Simulation summary

r2SCAN+U run on Sr3La2CoFe4O15 [R-3m] finished: saturation magnetic polarisation J_s = 0.77 T, spin polarization P at the Fermi energy = 100 %
r2SCAN run on barium aluminosilicate (BaAl2Si2O8) [#164] finished: main component V_zz of the EFG tensor at Ba = 9.74 ×10²¹ V/m², (V_xx − V_yy)/V_zz at the Ba site = 0.00, size of the Ba NMR quadrupolar coupling C_Q = 55.6 MHz, highest zero-field quadrupole resonance frequency of the Ba nuclei = 27.8 MHz, main component V_zz of the EFG tensor at Al = -0.71 ×10²¹ V/m², (V_xx − V_yy)/V_zz at the Al site = 0.00
r2SCAN+U run on lanthanum manganite (LaMnO3) [#194] finished: La 5d PDOS per atom integrated over occupied states = 1.1, La 5d-band center vs. E_F (occupied states) = -3.40 eV, La 4f PDOS per atom integrated over occupied states = 0.2, La 4f-band center vs. E_F (occupied states) = -2.21 eV, Mn 3d PDOS per atom integrated over occupied states = 4.9, Mn 3d-band center vs. E_F (occupied states) = -3.69 eV
r2SCAN run on GeHfPt5 [#123] finished: resistivity–mean free path product along the worst axis = 51.5 ×10⁻¹⁶ Ω m²
r2SCAN run on Ag5GaSc6 [#65] finished: atomic volume = 19.8 A^3/atom
r2SCAN+rVV10 run on Br8Cs3K4Rb [#166] finished: atomic volume = 39.9 A^3/atom
HSE06 run on I12MnTb7 [#148] (remark: 4f levels left out) finished: calculated band gap E_g = 0.70 eV
r2SCAN run on Y2NpN4 [Pbam] finished: N 2p PDOS per atom integrated over occupied states = 3.9, centroid of the occupied N 2p PDOS (E_VBM = 0) = -2.41 eV
r2SCAN run on Au5Pd5Y2 [#12] finished: Y 4d PDOS per atom integrated over occupied states = 2.1, Y 4d-band center vs. E_F (occupied states) = -3.52 eV, Pd 4d PDOS per atom integrated over occupied states = 9.4, Pd 4d-band center vs. E_F (occupied states) = -2.59 eV, Au 5d PDOS per atom integrated over occupied states = 9.7, Au 5d-band center vs. E_F (occupied states) = -4.76 eV
r2SCAN+U run on silver ferrite (AgFeO2) [#15] finished: Pugh's ratio B/G = 3.35, compressional wave velocity = 5.55 km s⁻¹, sound velocity v_T (shear mode) = 2.57 km s⁻¹, average elastic wave velocity v_m = 2.89 km s⁻¹, characteristic Debye temperature Θ = 373 K, κ_L,min = 1.1 W m-1 K-1
r2SCAN run on Co4CrNi [#123] finished: L* (CIELAB colour) = 84, CIE a* = 3, CIELAB b* = 1, CIELAB chroma C* = 3
r2SCAN run on Cs3O6PaPb2 [#164] finished: formation energy per atom = -2.22 eV per atom